Compound & Case & Theory & Remark & Result \\
\hline
wz-AlN:Zn,Zr with 8.33% Zn and 8.33% Zr as percentages of all cation sites & 0 GPa, one Al₄₀Zn₄Zr₄N₄₈ quasirandom supercell, spatially uniform +P to −P switching through P6_3/mmc & DFT (PBEsol) & not checked against measurements & energy barrier for polarization reversal 155.4 meV per formula unit; energy of the switched state relative to the initial state, with the dopant sites unchanged 0.6 meV per formula unit; P_s along c (ΔP/2) 123.8 μC cm⁻² \\
β-phase Si₃N₄(0001) with surface group densities of 6.0 nm⁻² (NH₂) and 6.0 nm⁻² (NH) & reaction N-H* + Ti(OiPr)4 → N-Ti(OiPr)3* + iPrOH (first ligand exchange), 1.50 nm² supercell & transition-state theory on r2SCAN+rVV10 & this method missed its lab check on barriers; the products lie above the transition state & common logarithm of the rate constant in s⁻¹ for the adsorbed reactant to cross the barrier at 100 °C 3.8; common logarithm of the rate constant in s⁻¹ for the adsorbed reactant to cross the barrier at 200 °C 5.6; common logarithm of the rate constant in s⁻¹ for the adsorbed reactant to cross the barrier at 300 °C 6.8; common logarithm of the rate constant in s⁻¹ for the adsorbed reactant to cross the barrier at 400 °C 7.7 \\
SiCl₂I₂* → SiCl₂I* + I* on Si-terminated TiSi(210) (b < c < a) & - & harmonic transition-state theory on r2SCAN+rVV10//rev-vdW-DF2 & the same calculation in rev-vdW-DF2 missed its lab check on barriers; an adsorbate has partly split; the barrier may be too low, as DFT didn't follow the whole path; it probably has a faster way to split & log10 of the forward rate constant in s⁻¹ at 200 °C 11.8; log10 of the forward rate constant in s⁻¹ at 300 °C 11.9; log10 of the forward rate constant in s⁻¹ at 400 °C 12.0 \\
gas-phase reaction MoCl5 + cyclo[CH2SiH2CH2SiH2] → Mo(CH2SiH2CH2SiH2Cl)Cl4 & second reactant: a molecular model of a carbosilane ring of two Si; surface modeled: a low-k organosilicate & PBE0-D3(BJ)//ωB97X-D3(BJ) & not checked against measurements & ΔH_r(T = 298 K) -124.4 kJ/mol \\